compound; case; theory; remark; classical capture barrier from the configuration-coordinate curves (hole capture at charge -1) [eV]; Marcus capture barrier (hole capture at charge -1) [eV]
β-silicon nitride; vanadium substitutional on Si, overall spin moment 1 μB when the defect charge is 0, 2 μB when it is -1; DD-r²SCAN; such barriers missed their lab check, and real ones can be far lower; 1.53; 1.34